formula; system; theory; remark; result
Si(001)-(2×1):Cl surface, apart from the reacting sites; reaction GeH4(g) → GeH3* + H* (dissociative adsorption) at the two atoms of one dimer (bare Si and bare Si), 2.36 nm² supercell; transition-state theory on rev-vdW-DF2//r2SCAN+rVV10; r2SCAN+rVV10 missed its lab check on barriers; "log10(rate/s⁻¹) per free site from the gas at 1 Torr, 400 °C 4.3; log10(rate/s⁻¹) per free site from the gas at 1 Torr, 600 °C 4.0; log10(rate/s⁻¹) per free site from the gas at 1 Torr, 800 °C 3.9; log10(rate/s⁻¹) per free site from the gas at 1 Torr, 1000 °C 3.8; log10[k(400 °C)/s⁻¹], starting from the adsorbed state 10.2; log10[k(600 °C)/s⁻¹], starting from the adsorbed state 10.7"
amorphous SiO2 with 4.1 OH per nm²; "etch step (*O)2SiF2 + CH3F(g) → (*O)SiF3 + *OCH3 (CH3F breaking the Si-O back bond; once the site has reacted with 1 HF), at the Si that starts bonded to F at 1.57, F at 1.58, O at 1.60 and O at 1.61 Å, whose 1.61 Å bond breaks, 1.45 nm² cell"; transition-state theory on RPBE//r2SCAN+rVV10; "r2SCAN+rVV10 missed its lab check on barriers; one patch of a glass that a learned potential made; one site of one small amorphous model; the surface is metastable, as it has a lower form"; "log10(r/s⁻¹) for barrier crossing per vacant site from the gas at 1 Torr and 25 °C -43.0; log10(r/s⁻¹) for barrier crossing per vacant site from the gas at 1 Torr and 250 °C -23.8; log10(r/s⁻¹) for barrier crossing per vacant site from the gas at 1 Torr and 600 °C -13.4"